First-principles data

Rh (space group #225), H_i-N_i defect pair, supercell size: 108 sites by RPBE on rescaled r²SCAN geometries (remark: not checked against measurements) → E_b of the most stable configuration found (E_b > 0 for attraction) -0.012 eV
wurtzite CdSe, Sc_Cd defect by DD-RSH-CAM (remark: a further charge may be stable; this method missed its lab check) → max. stable charge state q 1 e, lowest stable charge state 0.00 e
hexagonal La2O3, Fe_La defect, q = +3, S = 2, approximate C1 symmetry by PBEsol on HSE06 geometries (remark: this charge is never the stable one; a lower, rearranged state exists; not a gapped ground state in this method) → net unpaired spin on all iron atoms combined 2.13 electrons, net unpaired spin on all lanthanum atoms combined 0.05 electrons, net unpaired spin on all oxygen atoms combined 1.82 electrons
3C-SiC (space group F-43m), Rh on Si's site, 3C polytype, charge 0, spin 1/2, about C3v symmetry, nucleus: C with 3 Si at 1.86 Å and 1 Rh at 2.03 Å, 2.03 Å from the atom with the most spin by HSE → ¹³C hyperfine tensor eigenvalue with the smallest absolute value 11.2 MHz, ¹³C hyperfine tensor eigenvalue with the second-largest absolute value 11.2 MHz, ¹³C hyperfine tensor eigenvalue with the largest absolute value 65.2 MHz, core-polarization correction to the ¹³C Fermi-contact hyperfine coupling -20.2 MHz